At the r2SCAN level, GaCrTeO6 (space group P42nm) shows a compression modulus of 219 GPa.